First-principles data

baddeleyite-type hafnium dioxide, (H_i + Sr_Hf) complex, charge -1, atom: Sr with 7 O at 2.27 to 2.46 Å and 1 H at 2.76 Å, part of the defect by HSE06 ΔSCF on r2SCAN geometries (remark: such values missed their lab check, which had only other elements) => ΔEB(Sr 3d) relative to Sr_Hf (q = -2) 0.42 eV
lone Co adatom on a single pseudomorphic Co layer supported on Ru(0001) by RPBE (remark: not checked against measurements; it's partly embedded in the top layer; the program warned about an electronic state; the added element's arrangement is assumed) => exchange diffusion barrier with a surface atom 0.618 eV
substrate-free HfO2 film 6 cation layers thick, cut parallel to the (-111) plane of the monoclinic P21/c crystal, H2O-covered faces (2 per face), doped with 2 Y on Hf sites and 1 O vacancy per 44 Å² cell, dopants one cation layer below the surface by one-shot HSE06 on r2SCAN+rVV10 orbitals and geometries (remark: not checked against measurements) => doping reaction energy (reactant: bixbyite Y2O3, by-product: monoclinic HfO2) 0.590 eV per Y
cubic metallic rhodium (Rh) in Fm-3m, step running along the [001] direction on the (110) facet, vicinal model: unreconstructed (210), single-height steps, terrace width = 4.0 Å by LDA on rescaled PBEsol geometries (remark: the same calculation in r2SCAN+rVV10 missed its lab check) => step formation energy E_step per unit cell along the step 322 meV, step formation energy β per unit length 85.9 meV/Å
non-crystalline In-Ga oxide of metal composition In:Ga = 1:5, Ga atom (bonded to 4 O; 2.33 Å from the defect) at an O vacancy with two H 4.0 and 5.8 Å away (charge +2; as one H on metal and a hydroxyl; the missing O was bonded to 3 Ga; the metals nearest to the vacant site are Ga at 2.1 Å, Ga at 2.2 Å, Ga at 2.6 Å, Ga at 2.8 Å and Ga at 3.0 Å) by LAK on r2SCAN geometries (remark: such values missed their lab check; a learned potential made the glass; includes a lasting rearrangement of the glass) => ⁷¹Ga quadrupole coupling constant (C_Q) 27.0 MHz
6-atom Co cluster on θ-TaN(0001) with a full layer of NH in the sites of the next N by GGA-PBEsol (remark: an idealized termination; the same calculation in r2SCAN+rVV10 missed its lab check; reactions weren't searched for, so a lower one may exist) => ΔE (surface-bond-breaking vs lowest-energy intact configuration) -1.64 eV
F occupying the oxygen site in amorphous 2:1:2 In-Ga-Zn oxide, original O-site coordination: 1 Ga + 3 In at 1.82, 2.17, 2.27 and 2.31 Å, respectively by DD-PBE0 (remark: a learned potential made the glass; not checked against measurements; one site in one model) => Fermi level, counted upwards from the conduction band minimum, at which the ion takes two electrons and parts into a neutral O vacancy and a distant ion (charge +1) 0.55 eV
O dangling bond (backed by one Si) with added F near the interface of SiO2 on the polar faces of 4H-SiC, d = 3.3 Å into a-SiO2 from interface 1, 4H-SiC(0001) Si face / a-SiO2 by HSE (remark: one site in one model; the site was built around H, so may be tight; a lower structure may be missing; the passivant doesn't stay bonded at the defect; the defect moves or rebonds away from this site; its depth differs with its charge; not checked against measurements) => passivation reaction energy referenced to F2 molecules, with the Fermi level at midgap of 4H-SiC (negative = exothermic) -3.63 eV, ΔE_pass for HF → 1/2 H2 passivation (exothermic < 0), EF at midgap of 4H-SiC -0.73 eV